DFT results

* HCO adsorbed on the Mo(110) surface precovered with 6.2 × 10^14 I atoms/cm², lateral cell area: 1.12 nm²: rev-vdW-DF2 (remark: this method missed its lab check on clean surfaces) formation energy (against CH4(g), H2O(g) and H2(g)) 0.93 eV, change in adsorption energy from the clean surface (positive if weaker) 0.74 eV
* loss of one F atom from adsorbed RuF5 to the Ru(0001) surface, leaving RuF4* and F*, at an aluminum precoverage of 13.8 atoms per nm², slab cell with a surface area of 1.02 nm²: harmonic transition-state theory on r²SCAN+rVV10//rev-vdW-DF2 (remark: the same calculation in rev-vdW-DF2 missed its lab check on clean surfaces' barriers; may be too fast, as any rise to the separated fragments isn't counted; further bonds break past the saddle) log10 of the reaction probability per collision from the gas (300 °C) 0.0
* O at an interstitial site in amorphous In-Ga-Zn oxide (In:Ga:Zn = 2:1:1 at. ratio): HSE06 (relaxed in HSE06) (remark: a learned potential made the glass; not checked against measurements, and a related check on crystals missed) standard deviation over sites of the effective correlation energy U 0.29 eV
* interface between SiO$_{2}$ and Si(001) in model 2, Si dangling bond (backed by three Si, a model of the Pb1 centre) near the interface, 1.1 Å into the Si from interface 2, total charge 0, reaction: Si• + HF → Si-F + H: LC-ωPBE + transition-state theory with a kT/h prefactor (remark: one path at one site in one model; the released atom ends up bonded, not free; an end point may not be fully relaxed; not checked against measurements) log10 of the zero-point-corrected forward rate per second (at 125 °C) -4.1, log10 of the zero-point-corrected forward rate per second (at 400 °C) 3.1
* amorphous In-Ga-Zn-O (In:Ga:Zn = 3:2:1), O atom (neighbours Ga at 1.82 Å (which has 4 O), In at 2.15 Å (6 O), In at 2.36 Å (6 O)), non-defective cell, melt-quench realization 7, spectrum broadened by 1 eV, photon energies calibrated using the experimental ZnO peak: r²SCAN with a full core hole (remark: such values missed their lab check; a learned potential made the glass) onset of the O K-edge absorption (where the cross-section reaches 0.25 Mb) 531.55 eV, centroid of the O K-edge absorption (over 528 to 548 eV) 538.12 eV, peak energy of the O K-edge absorption (1st of 3 peaks) 532.8 eV, peak energy of the O K-edge absorption (2nd of 3 peaks) 536.9 eV, peak energy of the O K-edge absorption (3rd of 3 peaks) 539.5 eV
* Ga-Zn-O in the amorphous phase (Ga:Zn at. ratio 5:1), Zn atom (bonded to 4 O at 1.92 to 1.99 Å), defect-free, melt-quenched sample 6: r²SCAN with semicore states (remark: such values missed their lab check; a learned potential made the glass) quadrupole coupling C_Q of ⁶⁷Zn -15.2 MHz
* rhombohedral LaAlO$_{3}$ (space group R$\bar{3}$c), F–N defect pair (F$_{\mathrm{O}}$–N$_{\mathrm{O}}$), charge 0, atom: F with 2 Al at 1.96 to 2.08 Å and 4 La at 2.60 to 2.87 Å, part of the defect: r²SCAN ΔSCF (remark: such values missed their lab check, which had only other elements) core-level F 1s binding-energy shift (relative to F on O's site at charge +1) -0.25 eV, initial-state part of the F 1s shift (relative to F on O's site at charge +1) -0.21 eV, final-state (screening) part of the F 1s shift (relative to F on O's site at charge +1) -0.04 eV
* C interstitial near the Al$_{2}$O$_{3}$/4H-SiC(0001) interface, 3.6 Å into the 4H-SiC from interface 2, the C face, (000-1), of 4H-SiC against Al2O3, bonded to 1 C + 3 Si at charge +2, bonded to 1 C + 3 Si at charge -2: DFT (r2SCAN) (remark: one site in one model; a metastable level in HSE06; includes a wider rearrangement of the stack; not converged with the cell's size; the same calculation in HSE06 missed its lab check) transition level above valence band of 4H-SiC (+2/+1) 0.83 eV, transition level above valence band of 4H-SiC (+1/0) 0.55 eV